[r²SCAN] Mg4PdAu2, (0001) film, ~15 Å thick, indexed on the ordered crystal's axes: electronic DOS in a window of about ±0.2 eV centered on the Fermi energy = 0.354 states/eV per atom
[r²SCAN] monoclinic Mg3La4Co2 (110) in P2/m, 13.2 Å thick film: electronic DOS in a window of about ±0.2 eV centered on the Fermi energy = 0.803 states/eV per atom
[HSE] hexagonal HfZr2 (10-10) in P6/mmm, 4.3 Å thick film: electronic DOS in a window of about ±0.2 eV centered on the Fermi energy = 0.939 states/eV per atom
[GGA-PBEsol] tetragonal TiNb2Ge2 (100) in P4/mbm, 6.7 Å thick film: electronic DOS in a window of about ±0.2 eV centered on the Fermi energy = 1.137 states/eV per atom
[r²SCAN] cubic ScPtSn (110) in F-43m, 6.7 Å thick film: electronic DOS in a window of about ±0.2 eV centered on the Fermi energy = 0.850 states/eV per atom
[optB88-vdW] TaNiAl2, (110) film, ≈8-Å-thick layer with the outermost Al substituted by Ti, indices in the ordered crystal's lattice basis: electronic DOS in a window of about ±0.2 eV centered on the Fermi energy = 0.894 states/eV per atom
[GGA-PBEsol] WNiSi, (001) film, about 10 Å thick (on the ordered crystal's own axes), with Co for the outermost W: electronic DOS in a window of about ±0.2 eV centered on the Fermi energy = 0.818 states/eV per atom, DOS spin polarization near EF = -3.43 %, highest spin magnetic moment among all atomic sites = 0.785 μ_B
[r²SCAN] tetragonal PtPd4Cu4 (001) in I4/mmm, 3.7 Å thick film: electronic DOS in a window of about ±0.2 eV centered on the Fermi energy = 0.962 states/eV per atom
[r²SCAN+rVV10] monoclinic MgPd3P in P21/m: electronic DOS in a window of about ±0.2 eV centered on the Fermi energy = 0.393 states/eV per atom
[v2-sregTM] orthorhombic Ti6O in Cmmm: electronic DOS in a window of about ±0.2 eV centered on the Fermi energy = 0.754 states/eV per atom
[r²SCAN] monoclinic CoNiTe4 (010) in C2/m, 3.8 Å thick film: electronic DOS in a window of about ±0.2 eV centered on the Fermi energy = 0.694 states/eV per atom
[HSE12s] NiCu2 in P-3m1: electronic DOS in a window of about ±0.2 eV centered on the Fermi energy = 0.396 states/eV per atom, mean carrier speed at the Fermi energy = 7.172 10⁵ m/s
[GGA-PBEsol] NbPt2 in I4/mmm, (110) surface, 11.9 Å film: electronic DOS in a window of about ±0.2 eV centered on the Fermi energy = 0.553 states/eV per atom
[GAM] tetragonal Mg3HfNi4 (110) in P4/mmm, 4.3 Å thick film: electronic DOS in a window of about ±0.2 eV centered on the Fermi energy = 0.658 states/eV per atom
[GGA-PBEsol] Sc3Zr2Co2, (001) film, ~15 Å thick, indexed on the ordered crystal's axes: electronic DOS in a window of about ±0.2 eV centered on the Fermi energy = 1.321 states/eV per atom
[GGA-PBEsol] hexagonal Yb3AuIn3Ge2 (10-10) in P-62m, 18.9 Å thick film: electronic DOS in a window of about ±0.2 eV centered on the Fermi energy = 2.721 states/eV per atom